We ran transition-state theory on HSE06-D3(BJ)//r2SCAN+rVV10 on the reaction N-H* + MoCl5 → N-MoCl4* + HCl at a full inhibitor layer of benzenethiol (bound by PhSH + NH2* → C6H5S* + NH3; 3.4 per nm²), less one molecule per cell, on amorphous Si3N4 film surface with NH2 and NH site densities of 4.3 and 4.3 nm⁻², respectively (10 Pa gas pressure, 1.16 nm² cell) (remark: not checked against measurements; from a constrained structure, not a true saddle; its edge-sharing tetrahedra may be unusually reactive; one patch of a glass that a learned potential made; the slab has a lower form; with estimated vibrations) and found that its Arrhenius activation energy of the reaction from the adsorbed state (400 °C) is 0.42 eV, its log10 of the rate constant of the reaction from the adsorbed state in s⁻¹ (400 °C) is 10.0 and its log10 of the reaction probability per collision (400 °C) is 0.0. We ran transition-state theory on rev-vdW-DF2//r2SCAN+rVV10 on the reaction Hf(MeCp)2Me(OMe) → C14H19HfO* + H* (by C-H scission; Hf(MeCp)2Me(OMe) = methoxo(methyl)bis(methylcyclopentadienyl)hafnium) at a full inhibitor layer of 3-hexyne (bound by hexyne → C6H9* + ½ H2; 3.4 per nm²) on bare W(110) (1.48 nm² cell, gas at 10 Pa) (remark: not checked against measurements; with estimated vibrations) and found that its Arrhenius activation energy of the reaction from the adsorbed state (250 °C) is 1.77 eV, its log10 of the rate constant of the reaction from the adsorbed state in s⁻¹ (250 °C) is -6.4 and its log10 of the reaction probability per collision (250 °C) is -20.1.